Computed values

According to r2SCAN-D4//ωB97X-D3(BJ), the reactant complex of the gas-phase silylation Mo(N(CH3)2)4 + SiH2Cl2 → Mo(N(CH3)2)3(SiHCl2) + HN(CH3)2 (2S+1 = 1) (remark: not checked against measurements) has an enthalpy minus the summed enthalpies of the isolated reactants, all at 298 K of -13.5 kJ/mol.
According to ωB97M-V//ωB97X-D3(BJ) (ωB97X-V for some structures), the product complex of the gas-phase ligand exchange RuOF4 + GeH4 → RuH(O)F3 + GeH3F (singlet) (remark: not checked against measurements) has an enthalpy minus the summed enthalpies of the isolated reactants, all at 298 K of -136.5 kJ/mol.